First-principles data

bilayer of GaSe-type GaInSe2 (Se-Ga-In-Se from the bottom) on ZrSe2 midway between AbC AbbA and AbC BccB stacking, stacking sequence read from the bottom up, capital letters denote anions, lattice-matched by strain
functional: HSE06-D3(BJ) on r²SCAN+rVV10 geometries
remark: not checked against measurements; sensitive to the layer spacing, which this method didn't relax
energy relative to AbC AbbA stacking: 38.74 meV per unit cell